First-principles data

hexagonal Te<sub>2</sub>Se in P6<sub>3</sub>mc, #186 by PET-OMat-S+D3(BJ) (machine-learned potential) (remark: without LO-TO splitting) -> top zone-centre optical mode 210 cm^-1
CaSnN2 in P4/nmm by PBEsol -> electron effective mass m* 0.18 m₀
rhombohedral MgSn<sub>4</sub>Se<sub>5</sub> in R-3m, #166, under biaxial strain of -0.5% in the (0001) plane by r2SCAN (remark: without LO-TO splitting) -> top zone-centre optical mode 234 cm^-1
monoclinic Sr<sub>8</sub>PtAu in C2/m, #12 by MS-B86bl -> E<sub>f</sub> -0.35 eV atom⁻¹